First-principles data

At the transition-state theory on HSE06-D3(BJ)//r2SCAN+rVV10 level, the etch step (*O)2(*S)SiF + HF(g) + HF(g) → (*O)2SiF2 + *SH + HF(g) (HF breaking the Si-S back bond, with a second HF as the proton's relay; S in place of one of the site's O neighbours) on α-cristobalite SiO2(101) with 4.9 single silanols per nm² (1.63 nm² cell) (remark: r2SCAN+rVV10 missed its lab check on barriers) shows a log10 of the rate constant of crossing the barrier in s⁻¹ (from the adsorbed state, 25 °C) of -11.4, a log10 of the rate constant of crossing the barrier in s⁻¹ (from the adsorbed state, 250 °C) of -1.6 and a log10 of the rate constant of crossing the barrier in s⁻¹ (from the adsorbed state, 600 °C) of 3.5. According to transition-state theory on HSE06-D3(BJ)//r2SCAN+rVV10, the reaction PH3(g) → PH2* + H* (dissociative adsorption) at two neighbouring rebonded atoms at a step's foot (bare Si and bare Si) on clean Si(001)-(2×1) with rebonded SB steps (4.73 nm² supercell) (remark: r2SCAN+rVV10 missed its lab check on barriers; other bonds change too; the steps were kept buckled, though a level form with spins is lower in some methods) has a log10 of the rate constant of crossing the barrier in s⁻¹ (from the adsorbed state, 400 °C) of 11.0, a log10 of the rate constant of crossing the barrier in s⁻¹ (from the adsorbed state, 600 °C) of 11.3, a log10 of the rate constant of crossing the barrier in s⁻¹ (from the adsorbed state, 800 °C) of 11.5 and a log10 of the rate constant of crossing the barrier in s⁻¹ (from the adsorbed state, 1000 °C) of 11.6.